First-principles data

According to PBEsol ΔSCF on HSE06 geometries, a Si atom (bonded to 3 Si at 2.36 to 2.37 Å; 0.0 Å from the defect's centre; 0.6 Å into the Si from the interface) at a Si dangling bond (backed by three Si, a centre of the Pb family) (charge -1; 0.6 Å into the Si from the interface) in a stack of model structure 2 for the SiO2-on-Si(111) system (remark: atoms' shifts narrowly missed their lab check; one small model of the interface; the frozen core made Si's shifts 12% too large in test molecules) has a ΔBE(Si 2p) vs. the interior mean of defect-free Si of -1.32 eV, an initial-state term of the Si 2p XPS chemical shift, measured from the mean peak position within the Si layer of the defect-free model of -1.31 eV and a screening contribution to the Si 2p binding-energy shift with respect to the average inside the silicon without the defect of -0.01 eV.
According to r2SCAN+rVV10, the etch step (*CH2)2(*O)SiF + HF(g) + H2O(g) → (*CH2)2SiF2 + *OH + H2O(g) (HF breaking the Si-O back bond, with H2O as the proton's relay; CH2 in place of two of the site's O neighbours) on α-cristobalite SiO2(101) with 4.9 single silanols per nm² (1.63 nm² cell) (remark: the saddle covers only a later part of the step) has a lower bound on the imaginary frequency of the transition state of 686 1/cm.
At the RPBE//rev-vdW-DF2 level, the reaction Ir(C2H4)2(acac)* → Ir(C2H4)(acac)* + C2H4* on Ir(111) precovered with 7.4 O per nm² (1.61 nm² cell, acac: acetylacetonate) (remark: any barrier to entering the layer is left out) shows an ETS − E(gas-phase reactant) of 2.43 eV.
According to r2SCAN, interstitial O in amorphous InGaZnO4 of low density (5.53 g/cm³) (charge 0, as a peroxide ion, with O bonded to Zn at 2.06 Å, Ga at 2.28 Å, In at 2.38 Å, and O bonded to Zn at 2.01 Å, In at 2.19 Å) (remark: a learned potential made the glass) has an O–O bond length of 1.495 Å, a wavenumber of the highest harmonic normal mode of the defect in a frozen host of 833 1/cm and an average Bader charge of those O atoms of -0.70 e.
According to HSE06, an N dangling bond (backed by two Si) near the interface of Si2N2O on Si(001) (0.9 Å into the amorphous Si2N2O from interface 1, total charge +1, reaction: N-H → bare N + H in a nearby bond) (remark: one path at one site in one model; an end point may not be fully relaxed; not checked against measurements) has a transition-state energy relative to the neutral passivated site and a hole at the Si valence-band maximum of 2.55 eV.
At the RPBE on r2SCAN geometries level, chromium diffusion by exchange with a vacancy in PtAl2 [Fm-3m] (replacing aluminum, with an aluminum-site vacancy as its partner) (remark: not checked against measurements; activation energies built on it missed their lab check) shows a migration barrier in all three dimensions of 0.87 eV and a peak energy of the highest impurity–vacancy exchange step, measured from the most strongly bound impurity–vacancy pair of 0.68 eV.
According to r2SCAN ΔSCF on r2SCAN+rVV10 geometries, a surface Hf atom (bonded to 6 O, and to Cl of the adsorbate; 1.3 Å below the adsorbate-free surface's top heavy atom; one of 2 alike) beside reacted SiH3Cl (split into SiH3 (on O) and Cl (on Hf)) on pristine monoclinic HfO2(-111) (adsorbed at an areal density of 0.76/nm²) (remark: its lab check passed, but had no case like this; other products may be lower; less sure for a transition metal in a compound) has a Hf 4f7/2 core-level shift with respect to the substrate line of 0.15 eV, a Hf 4f7/2 XPS shift due to initial-state effects, measured from the substrate's own peak of 0.11 eV and a final-state relaxation term in BE(Hf 4f7/2) − BE(substrate Hf 4f7/2) of 0.04 eV.
At the r2SCAN+rVV10 with HSE06 band edges level, interstitial Mn in trigonal Te [P3121] (remark: an unsure finite-size correction; a lower state may be missing; this method missed its lab check on levels) shows a no-phonon line energy for hole trapping by the defect in charge state +1 of 0.38 eV.
At the r2SCAN+rVV10 level, a shorted metal/Al0.67Sc0.33N/metal structure ((0001)-oriented wurtzite film, Co(0001) electrodes) (hcp cobalt contacts strained to fit a film 8 cation layers thick, ordered alloy with the less common cation in zigzag chains, sharp interfaces, single polarization domain) (remark: not checked against measurements) shows a minimum principal strain of the electrode matched to the film (tensile positive) of -1.0 % and a max. principal electrode strain for lattice matching to the film (tensile > 0) of -0.5 %.
According to r2SCAN+rVV10, sulfur-substituted Zn0.67Mg0.33O in the layered hexagonal structure held planar, with 8.33% of anion sites occupied by S (fully relaxed, single Zn32Mg16O44S4 SQS) has a mean atomic charge of Zn from Bader analysis of 1.26 e, a mean atomic charge of Mg from Bader analysis of 1.74 e, a mean atomic charge of S from Bader analysis of -1.04 e and a mean atomic charge of O from Bader analysis of -1.45 e.
According to HSE06 on r2SCAN+rVV10 geometries, a free-standing (100) film of 6 cation layers cut from non-polar orthorhombic (Pbcn) Hf0.5Zr0.5O2 (indexed on a 4.9 × 5.7 × 5.2 Å cell, Hf and Zr in alternate planes, with 1 HF taken up on each face per 30 Å² cell) (remark: not checked against measurements; sensitive to the arrangement of H) has an abs. face-to-face vacuum-level offset of 0.01 eV.
At the LDA level, Al- and Ta-codoped o-Hf0.5Zr0.5O2 (Pca2₁), Al at 6.25% and Ta at 6.25% of the cation sublattice (film constrained in plane to the (001) net of the polar phase, biaxially strained by +2%, own lowest-energy orientation, alloy modeled by one Hf14Zr14Al2Ta2O64 SQS) (remark: not checked against measurements) shows a min(apc, bpc, cpc) of 4.899 Å, a median of the three pseudocubic lattice parameters of 5.058 Å and a longest pseudocubic lattice constant of 5.297 Å.
At the G0W0@ωB97X-D3(BJ)//ωB97X-D3(BJ) level, gaseous NMe (name: methylnitrogen) (remark: not checked against measurements) shows an ionisation energy of occupied level 7, counted from the highest, degenerate levels grouped of 21.5 eV, an ionisation energy of occupied level 8, counted from the highest, degenerate levels grouped of 26.4 eV and an ionisation energy of occupied level 9, counted from the highest, degenerate levels grouped of 28.2 eV.
According to HSE06 + transition-state theory with a kT/h prefactor, an O vacancy near the interface of orthorhombic HfO2(100) on amorphous SiO2 (1.9 Å into the amorphous SiO2 from interface 1, total charge 0, reaction: Si-Si + H2 → Si-H + H-Si) (remark: one path at one site in one model; may include a change elsewhere in the stack; the products have a lower arrangement; not checked against measurements) has a log10 of the backward rate constant in s⁻¹, including ZPE correction, at 125 °C of -11.6 and a log10 of the backward rate constant in s⁻¹, including ZPE correction, at 400 °C of -1.3.
At the r2SCAN+rVV10 level, the reaction Nb-O + H2 → Nb-H + H-O of one molecule with one Nb-O bond in Nb2O5 (amorphous) (one site selected for a low-lying transition state and product, d(Nb–O) = 1.88 Å, ∠Nb–O–Nb = 99°, attacked Nb with 5 O neighbors, leaving O with 2 Nb) (remark: a learned potential made the glass; other bonds change too; reducing the cations instead may be far more favourable; the attacked bond doesn't fully break) shows a change in zero-point energy on reaction (from the free molecule and the empty glass) of 0.23 eV.
According to r2SCAN + T-matrix and Boltzmann transport, a Cl_i center in zinc blende GaAs (net charge +1 per defect, number density 1 x 10^20/cm^3, scattering by free charge carriers excluded) (remark: this method missed its lab check on dopants that give free carriers; the defect's scattering is probably a little low; rough, as an atom is too loosely held to be harmonic) has a 200 K lattice thermal conductivity of 30.9 W/mK, a 400 K lattice thermal conductivity of 18.1 W/mK and a 600 K lattice thermal conductivity of 12.9 W/mK.
According to ωB97M-V/SMD//B3LYP-D4, the second intermediate for oxidative attack of aqueous Cl2 on the In-As bond of the InAs model cluster In(OH)2(H2O)-AsH2 (3 further explicit waters, etchant at 1 mol/L, multistep oxidation; at this point: with the bond whole and a new group other than water on the metal after the oxidant has split) has a WBI of the In–As bond to the leaving group of 0.32, an IAO-derived charge of the indium center of 1.36 e, an intrinsic atomic orbital (IAO) charge of the departing arsenic of 0.54 e and an In-Cl WBO (newly formed bond) of 0.63.
At the HSE06 level, Fe on La's site in hexagonal La2O3 [P-3m1] (charge +2, spin 7/2, about Cs symmetry, nucleus: O with 1 Fe at 1.91 Å and 3 La at 2.48 to 2.62 Å, 1.91 Å from the atom with the most spin, mean of 2 alike) shows a p-orbital spin population in the atom's PAW sphere of 0.152 electrons.
According to HSE06, a Si_i center in Al2SbAs [P-4m2] (chemically ordered alloy) has a nearest-neighbor Si-Al distance (charge state +2) of 2.79 Å and a nearest-neighbor Si-Al distance (charge state 0) of 2.32 Å.
According to r2SCAN, a Ga atom (bonded to 4 O; 2.97 Å from the defect) at an O vacancy holding two H (charge 0; as two H on metals; the missing O was bonded to 4 In; nearest metals In at 2.2 Å, In at 2.2 Å, In at 2.3 Å, In at 2.4 Å and Ga at 3.7 Å) in amorphous indium-gallium oxide (2:1 In:Ga) (remark: not checked against measurements; a learned potential made the glass; with the core hole its sign may differ) has an initial-state Ga 1s core-level binding energy shift relative to the Ga average in the defect-free film of -0.24 eV and a Ga 1s binding energy shift without final-state effects, relative to the same atom in the absence of the defect of 0.07 eV.
According to r2SCAN, an O atom (bonded to 4 Ga; 2.59 Å from the defect) at an O vacancy (charge +2; the missing O was bonded to 3 Ga; nearest metals Ga at 1.9 Å, Ga at 1.9 Å, Ga at 2.0 Å, Ga at 3.1 Å and Ga at 3.2 Å) in a-Ga2O3 (remark: not checked against measurements; a learned potential made the glass; without the cell's charged background, about 0.2 eV higher per unit of positive charge; with the core hole its sign may differ) has an initial-state O 1s core-level binding energy shift relative to the O average in the defect-free film of 0.15 eV and an O 1s binding energy shift without final-state effects, relative to the same atom in the absence of the defect of 0.44 eV.
According to HSE06, the P_Ge-Sb_Si complex in zinc blende SiGe [F-43m] (an ordered alloy, charge +1, spin 1/2, about C3v symmetry, nucleus: Si with 4 Ge at 2.40 Å, 10.25 Å from the atom with the most spin, mean of 3 alike) (remark: the isotropic part lacks core polarization) has a weakest principal silicon-29 hyperfine coupling of -6.79 MHz, an intermediate-magnitude principal value of the ²⁹Si hyperfine tensor of -7.15 MHz and a ²⁹Si A-tensor eigenvalue of greatest magnitude of -8.93 MHz.
At the r2SCAN level, I migration by the interstitial mechanism in Ni2Al3 [P-3m1] (at rest I takes a site of Al and pushes that atom out, at the highest saddle for diffusion in three dimensions, I next to 6 Ni and 8 Al) (remark: rough, from a coarse k-mesh) shows a relaxation volume of 22.7 Å3.
According to HSE06, the Se-substituted N dangling bond (three Ga back-bonds) near the Si3N4/polar GaN interface (1.1 Å inside GaN from interface 2, Si3N4/GaN on the (000-1) N face) (remark: one site in one model; the defect moves or rebonds away from this site; its depth differs with its charge) has a total spin magnetic moment (q = +2) of 0.00 Bohr magnetons, a Se–N bond length, the shortest bond of the Se atom, in charge state +2 of 1.846 Å and an IAO-based partial atomic charge on Se at total charge +2 of 0.32 e.
According to r2SCAN, an O atom (of a hydroxyl; neighbours Zn at 2.07 Å (which has 3 O), In at 2.24 Å (6 O), Zn at 2.25 Å (5 O); H at 0.966 Å; 0.97 Å from the defect) at interstitial H (charge -1; as a hydroxyl; nearest metals Zn at 2.6 Å, Zn at 2.7 Å, In at 2.7 Å, Ga at 3.0 Å and Zn at 3.2 Å) in amorphous In-Ga-Zn oxide (In:Ga:Zn = 2:1:2) (remark: such values missed their lab check; a learned potential made the glass; it may ionize in a larger cell; metals trap two of the electrons, and in HSE06 such forms are almost never as stable as charge +1; includes a lasting rearrangement of the glass) has a ¹⁷O quadrupolar coupling constant C_Q of -6.96 MHz and an EFG asymmetry parameter η of 0.64.
According to r2SCAN with half a core hole, an O atom (neighbours Ga at 1.82 Å (which has 4 O), Zn at 1.89 Å (4 O), Zn at 1.96 Å (4 O)) in amorphous gallium-zinc oxide (1:1 Ga:Zn) (pristine, quenched model 4, 1 eV broadening, energies calibrated against the measured ZnO peak) (remark: not checked against measurements; a learned potential made the glass) has an O K-edge σ_abs at peak 1 of 2 of 1.26 Mb and a σ_peak (O K-edge, 2nd of 2 peaks) of 0.55 Mb.
At the HSE06 on r2SCAN geometries level, an O atom (bonded to 3 In; 2.63 Å from the defect) at interstitial H (charge -1; as H on metal; nearest metals In at 1.9 Å, In at 2.0 Å, In at 2.7 Å, In at 2.9 Å and In at 3.5 Å) in amorphous In-Ga-Zn oxide (In:Ga:Zn = 4:1:1) (remark: such values missed their lab check; a learned potential made the glass; usually not the lowest form at this charge) shows a ¹⁷O quadrupolar coupling constant C_Q of 4.09 MHz.
According to ωB97X-D3(BJ), the gas-phase abstraction reaction Ru(C4H6)(PhEt) + NH2 → Ru(cyclo[C(CHCH3)CHCHCHCHCH])(CH2CHCHCH2) + NH3 (PhEt: ethylbenzene) has a ΔS‡(298 K, 1 bar) relative to separated reactants on the doublet surface of -148.6 J/(mol K) and a ZPE(TS) − ΣZPE(isolated reactants) for the doublet path of -2.2 kJ/mol.
According to r2SCAN, a Sc_Sn center in cassiterite (SnO2) (total magnetic moment 2 μB for q = +1 and 1 μB for q = 0) (remark: a lower electronic state was found; one charge would lose its carrier to a band; depends on the cell's size; such values missed their lab check) has a lattice relaxation energy in charge state +1, starting from the relaxed structure of charge state 0 of 0.31 eV, an electron–phonon coupling strength (Huang–Rhys factor) in charge state +1, from the geometry of charge state 0 of 4.6, a ħω_eff, charge state q = +1, along the +1/0 configuration coordinate of 28 meV, a lattice relaxation energy in charge state 0, starting from the relaxed structure of charge state +1 of 0.31 eV, an electron–phonon coupling strength (Huang–Rhys factor) in charge state 0, from the geometry of charge state +1 of 4.6 and a ħω_eff, charge state q = 0, along the +1/0 configuration coordinate of 28 meV.
At the HSE06 ΔSCF on r2SCAN geometries level, a Ga atom (neighbours O at 1.95, 1.97, 2.02, 2.04 and 2.10 Å; H at 1.66 Å; nearest metal Zn at 2.74 Å; 1.66 Å from the defect) at interstitial H (charge -1; as H on metal; nearest metals Ga at 1.7 Å, Zn at 1.8 Å, Ga at 2.8 Å, Ga at 3.0 Å and Ga at 3.1 Å) in amorphous mixed oxide of indium, gallium and zinc in the atomic proportions 1:4:1 (remark: not checked against measurements; a learned potential made the glass; usually not the lowest form at this charge; without the cell's charged background, about 0.2 eV higher per unit of positive charge) shows a Ga 2p XPS binding energy shift vs. the mean over Ga atoms in the defect-free film of -0.61 eV.
According to optB88-vdW//rev-vdW-DF2, the reaction Al(CH3)2Cl* → Al(CH3)2* + Cl* on Al/Rh-terminated RhAl(110) precovered with 15.8 Rh per nm² (1.01 nm² cell) (remark: the same calculation in rev-vdW-DF2 missed its lab check on clean surfaces' barriers; an adsorbed state may be short-lived; it may split as it lands) has an activation energy from the adsorbed reactant of 0.21 eV.
According to HSE06-D3//r2SCAN+rVV10, NH2 on anatase TiO2(001) after fluorination, bearing 4.7 terminal F per square nanometre (coverage 0.78 × 10¹⁴ cm⁻², molecular state) (remark: not checked against measurements; the real surface's reconstruction is left out) has an E_ads (negative for stable adsorption) of -0.87 eV.